Calculated properties

Compound, Space group, Functional, Result
In2Al3N4P, I-4m2, r2SCAN, ρ_calc 4.823 g/cm^3; mean nearest-neighbour distance 2.038 angstrom; length of lattice vector a 3.410 angstrom; lattice parameter c 23.55 angstrom; mean In-site bond distance (CN = 2) 2.168 angstrom
V5IrSi2, P-4m2, r2SCAN, ρ_calc 8.172 g/cm^3; mean nearest-neighbour distance 2.393 angstrom; length of lattice vector a 4.636 angstrom; lattice parameter c 4.756 angstrom; mean Ir-site bond distance (CN = 14) 2.724 angstrom